Computed values

We ran GGA-PBEsol on MnPd$_{4}$Au in #2 and found that its average DOS within approximately ±0.4 eV of the Fermi level is 0.882 states/eV per atom and its highest spin magnetic moment among all atomic sites is 3.924 μB.
When CoPd$_{3}$Ge$_{2}$ in #156 is calculated with r²SCAN, the average DOS within approximately ±0.4 eV of the Fermi level is 0.423 states/eV per atom, the degree of spin polarisation around E$_{F}$ is -18.90 % and the highest spin magnetic moment among all atomic sites is 1.708 μB.
We ran GGA-PBEsol on Mn$_{5}$Ni$_{7}$ in #65 (remark: doubtful) and found that its average DOS within approximately ±0.4 eV of the Fermi level is 1.148 states/eV per atom, its degree of spin polarisation around E$_{F}$ is 2.15 %, its polycrystalline shear modulus in the Voigt-Reuss-Hill approximation is 104.0 GPa, its Hill-averaged Young's modulus is 261.8 GPa, its highest spin magnetic moment among all atomic sites is 2.856 μB and its Poisson's ratio (Voigt–Reuss–Hill average) is 0.258.
We ran MS-PBEl on Hf3NbSe8 in P-6m2 and found that its average DOS within approximately ±0.4 eV of the Fermi level is 0.382 states/eV per atom.
We ran PBEsol+D3(BJ) on SeS$_{2}$ in #205 and found that its average DOS within approximately ±0.4 eV of the Fermi level is 0.337 states/eV per atom and its energy difference ΔE with respect to the R$\bar{3}$m phase is 200.1 meV per atom.
We ran LDA on WMo$_{2}$VO$_{8}$ in #10 and found that its average DOS within approximately ±0.4 eV of the Fermi level is 0.466 states/eV per atom.
We ran rev-vdW-DF2 on Nb$_{2}$MoReSe$_{8}$ in #156 (-3% biaxial strain parallel to (0001), zero out-of-plane strain) and found that its average DOS within approximately ±0.4 eV of the Fermi level is 0.573 states/eV per atom.
When FeGaIn in #47 (moments aligned ferromagnetically) is calculated with OFR2, the average DOS within approximately ±0.4 eV of the Fermi level is 0.655 states/eV per atom, the degree of spin polarisation around E$_{F}$ is -17.76 % and the highest spin magnetic moment among all atomic sites is 1.317 μB.
We ran r²SCAN+D3(BJ) on W3TaS2Se4Te2 in P3m1 (P3m1 order with 8% unlike pairs) and found that its average DOS within approximately ±0.4 eV of the Fermi level is 0.192 states/eV per atom and its ΔE relative to the P3m1 ordered structure (0% unlike pairs) is -5.534 meV per atom.
We ran r²SCAN on Hf3CN2 in C2/m (C2/m order with 44% unlike pairs) and found that its average DOS within approximately ±0.4 eV of the Fermi level is 0.239 states/eV per atom and its ΔE relative to the C2/m ordered structure (50% unlike pairs) is -2.172 meV per atom.
When In$_{5}$GaAl$_{2}$N$_{4}$As$_{4}$ in #6 is calculated with TASK, the average DOS within approximately ±0.4 eV of the Fermi level is 0.059 states/eV per atom.
We ran GGA-PBEsol on Ti$_{7}$Pb$_{4}$ in #166 (constrained to the Ti$_{7}$Sn$_{4}$ lattice) and found that its average DOS within approximately ±0.4 eV of the Fermi level is 0.994 states/eV per atom.
We ran rev-vdW-DF2 on Pt$_{3}$PdSe$_{8}$ in #166 and found that its average DOS within approximately ±0.4 eV of the Fermi level is 0.212 states/eV per atom.
We ran r²SCAN+rVV10 on VMo$_{2}$TaS$_{8}$ in #156 and found that its average DOS within approximately ±0.4 eV of the Fermi level is 0.198 states/eV per atom, its degree of spin polarisation around E$_{F}$ is -29.34 % and its highest spin magnetic moment among all atomic sites is 1.036 μB.
We ran HSE06 on Hf$_{3}$V$_{4}$N$_{7}$ in #12 and found that its average DOS within approximately ±0.4 eV of the Fermi level is 0.146 states/eV per atom.
We ran GGA-PBEsol on ZrNiGe in Pnma (-1% uniaxial strain along [010]) and found that its average DOS within approximately ±0.4 eV of the Fermi level is 0.467 states/eV per atom, its energy relative to the unstrained structure is 0.858 meV per atom and its axial stress under uniaxial loading (tensile positive) is -1.813 GPa.
We ran r²SCAN+D3(BJ) on C$_{18}$H$_{10}$F$_{2}$N$_{2}$Se$_{4}$ in #2 and found that its average DOS within approximately ±0.4 eV of the Fermi level is 0.091 states/eV per atom.
When SnW$_{3}$Se$_{8}$ in #44 is calculated with r²SCAN+rVV10, the average DOS within approximately ±0.4 eV of the Fermi level is 0.210 states/eV per atom.
We ran r²SCAN+D4 on AsO$_{2}$ in #53 and found that its average DOS within approximately ±0.4 eV of the Fermi level is 0.023 states/eV per atom.
When VCo3 in P63/mmc (-3% biaxial strain in the (10-10) plane, other dimensions held) is calculated with r²SCAN+rVV10, the average DOS within approximately ±0.4 eV of the Fermi level is 0.732 states/eV per atom, the energy relative to the unstrained structure is 43.89 meV per atom and the mean in-plane stress (negative in compression) is -24.32 GPa.
When Ba$_{2}$CaCu$_{2}$Tl$_{2}$O$_{8}$ in #139 (4 GPa) is calculated with r²SCAN+rVV10, the average DOS within approximately ±0.4 eV of the Fermi level is 0.142 states/eV per atom.
When MgNiPtIn in #123 is calculated with r²SCAN-L, the average DOS within approximately ±0.4 eV of the Fermi level is 0.406 states/eV per atom.
We ran r²SCAN on Zr$_{6}$GeBi$_{2}$ in #189 (ordering with P$\bar{6}$2m symmetry, 50% of pairs unlike) and found that its average DOS within approximately ±0.4 eV of the Fermi level is 0.602 states/eV per atom.
When Ni$_{8}$PdAuSn$_{2}$ in #2 (7.5 GPa) is calculated with r²SCAN, the average DOS within approximately ±0.4 eV of the Fermi level is 1.182 states/eV per atom.